Simulation summary

## H diffusion along the coincidence interface of Rh(111) with Al-terminated α-Al2O3(0001), matched at 3:1 surface cells, rotated by 30°, Al2O3 strained by -2.2% and -2.2%
GGA-PBEsol results
remark: the same calculation in r2SCAN missed its lab check; an idealized interface; the cell's two interfaces act on each other across the thin layer
Q along [-101] (formation + migration): 0.31 eV
Q along [1-21] (formation + migration): 0.31 eV
activation energy in the easiest direction minus the bulk value: -0.18 eV
Q_gb − Q_v + E_seg (minimum over directions, E_seg < 0 for segregation): -0.16 eV

## O diffusion along the Σ3 (110) twist grain boundary in bcc Mo
r²SCAN results
remark: this method missed its lab check
Q along [1-12] (formation + migration): 0.97 eV
Q along [1-1-1] (formation + migration): 1.05 eV

## Cu self-diffusion along the Σ13 (320)[001] symmetric tilt grain boundary in fcc Cu
r²SCAN results
remark: this method missed its lab check; may depend on the cell's width
Q along [2-30] (formation + migration): 0.83 eV
activation energy in the easiest direction minus the bulk value: -1.25 eV

## H diffusion along the Σ11 (113)[1-10] symmetric tilt grain boundary in fcc Rh
r²SCAN results
remark: this method missed its lab check
Q along [1-10] (formation + migration): 0.26 eV
Q along [33-2] (formation + migration): 0.41 eV
activation energy in the easiest direction minus the bulk value: -0.12 eV
Q_gb − Q_v + E_seg (minimum over directions, E_seg < 0 for segregation): -0.29 eV

## Pd diffusion along the Σ5 (310)[001] symmetric tilt grain boundary in fcc Au
r²SCAN results
remark: this method missed its lab check
Q along [001] (formation + migration): 0.95 eV
Q along [1-30] (formation + migration): 0.98 eV

## C diffusion in bulk fcc Ag
RPBE results
remark: the same calculation in r2SCAN missed its lab check
diffusion activation energy Q, including any defect formation: 0.71 eV

## F diffusion along the Σ5(210)[001] STGB in fcc Al
RPBE results
remark: the same calculation in r2SCAN missed its lab check
Q along [001] (formation + migration): 0.31 eV
Q along [1-20] (formation + migration): 0.48 eV
activation energy in the easiest direction minus the bulk value: -0.40 eV
Q_gb − Q_v + E_seg (minimum over directions, E_seg < 0 for segregation): -1.03 eV

## Rh self-diffusion along the coincidence interface of Rh(111) with TiN(001), commensurate 16:11 interface supercell, rotated 4.3°, TiN strained 2.4%/-0.8%
GGA-PBEsol results
remark: the same calculation in r2SCAN missed its lab check; an idealized interface
Q along [-101] (formation + migration): 2.25 eV
Q along [1-21] (formation + migration): 2.25 eV
activation energy in the easiest direction minus the bulk value: -1.83 eV